1. bare InP (110) substrate, C atom (bonded to H, O and 2 C) of intact adsorbed iPrOH, coverage 0.68 per nm²: PBEsol ΔSCF on r2SCAN+rVV10 geometries (remark: its lab check passed, but had no case like this) core-level C 1s binding energy (from the vacuum level of the adsorbate-free surface, calibrated to one measured line) 291.79 eV
2. bare GaN (101̄0) substrate, C atom (bonded to 3 H and N; one of 2 alike) of intact adsorbed HNMe2, coverage 1.01 per nm²: r2SCAN ΔSCF on r2SCAN+rVV10 geometries (remark: its lab check passed, but had no case like this) core-level C 1s binding energy (from the vacuum level of the adsorbate-free surface, calibrated to one measured line) 291.49 eV